{"compound": "O dangling bond (backed by two Hf) with F in place of the O near the interface of amorphous HfO2 on monolayer WS2", "system": "depth in a-HfO2 = 1.5 Å, relative to interface 2", "method": "HSE06+D3(BJ)", "remark": "one site in one model; shallow levels aren't counted", "charge state stable throughout the bandgap of single-layer WS2 [e]": 0.00}